Calculated properties

crystal  system  theory  remark  log10 of the net rate per site in s⁻¹ at 150 °C, for this reaction in the absence of competing ones  log10 of the net rate per site in s⁻¹ at 250 °C, for this reaction in the absence of competing ones  log10 of the net rate per site in s⁻¹ at 350 °C, for this reaction in the absence of competing ones  log10 of the net rate per site in s⁻¹ at 450 °C, for this reaction in the absence of competing ones
chlorinated monoclinic HfO2(-111), with 2.3 terminal Cl and 6.9 bridging Cl per nm²  reaction Mo(CO)6 → Mo(CO)5* + CO, 1.31 nm² cell, gas at 10 Pa  transition-state theory on ωB97M-V//r²SCAN+rVV10  r2SCAN+rVV10 missed its lab check on sticking probabilities; includes the strain of a crowded layer  -9.7  -7.6  -6.2  -5.1